Formula  Space group  Functional  Remark  Density of states within about 0.2 eV of the Fermi level [states/eV per atom]
monoclinic Ag4Sn  C2/m  r2SCAN  doubtful  0.247